When ZrPd2Cd [Fm-3m, no. 225] is calculated with r²SCAN, the formation energy is -0.62 eV/atom.

When potassium hexafluororuthenate(V) [R-3m, no. 166] is calculated with r²SCAN, the formation energy is -2.38 eV/atom.

We ran r²SCAN+U on Na3FeOCl4 [P21/m] and found that its formation energy is -1.78 eV/atom.

We ran r²SCAN on HgTl [Pm-3m, no. 221] and found that its formation energy is -0.02 eV/atom.